Calculated properties

r2SCAN run on InAl5P2As4 (space group Pmm2), +2.4% biaxial strain parallel to (010), zero out-of-plane strain finished: harmonic mean of the directional hole effective masses = 0.263 m0